* In2Hf, slab cut parallel to the (001) plane, approximately 13 Å thick, with Ga on the outermost In sites: N12 electron work function 3.64 eV
* Ni3Cu2Pt2Rh in C2/m: r2SCAN density of states within about 0.4 eV of the Fermi energy 1.255 states/eV per atom, E_mix (ref. RhPt2Cu5 and RhPt2Ni5, both I4/mmm) 29.57 meV/atom
* Ni8Si in I4/mmm, point defect Si_Ni^0 (next to 10 Ni and 2 Si), supercell size: 27 atoms, chemical potential limit: Ni-rich: SevenNet-0 (machine-learned potential) E_f 0.34 eV
* NbN in Pm-3m: HSE06 calculated band gap 0.00 eV [expt.: NbN (phase not stated): band gap = 0 eV (a metal, no gap)]
* AgPdCa4 in P4/mcc: r2SCAN lattice parameter a 7.317 Å, cell length c 6.583 Å, mass density 3.530 g cm⁻³, average nearest-neighbor distance 3.094 Å, smallest interatomic separation 3.065 Å
* Ba2SrAu6 in P6/mmm, (10-10) surface, 14.3 Å film: r²SCAN+SOC calculated band gap 0.00 eV
* Fe4Ga4N in I4/mmm: PBEsol ΔEf 0.09 eV atom⁻¹
* IrPt3Ni3 in R-3: r2SCAN cell volume per atom 13.3 A^3/atom
* Bi2AuPt in R-3m: r2SCAN density of states within about 0.2 eV of the Fermi energy 0.432 states/eV per atom, ⟨vF⟩ 9.440 10⁵ m/s
* GaB2P3 in Imm2, (100) surface, 8.4 Å film: PBEsol surface formation energy 1.27 J/m²
* Pb5GaSTe5 in P1, long dopant–dopant distance: PBEsol lattice parameter a 8.857 Å, lattice constant b 8.902 Å, cell length c 11.86 Å, shortest Ga–Ga distance 5.821 Å
* ordered Zr0.25Ti1.75C in Pm: r2SCAN lattice parameter a 5.209 Å, lattice constant b 6.228 Å, cell length c 5.388 Å
* beta-TaNO in P21/c, point defect Zn_Ta, site fraction 1/8: HSE06 substitutional energy 8.12 eV
* TeO3 in R-3c, (10-10) surface, 7.2 Å film: LDA ionization energy 8.53 eV
* Sr3AgIn in Cmcm: PBEsol softest optical mode frequency at q = 0 (negative if unstable) 33.43 1/cm
* VHf3N in Cmcm: HSE06 density of states within about 0.4 eV of the Fermi energy 0.739 states/eV per atom